formula & symmetry & theory & mean distance from Sc to its 4 nearest neighbours [Å] \\
\hline
ScAlO3 & Cm & PBEsol & 2.004 \\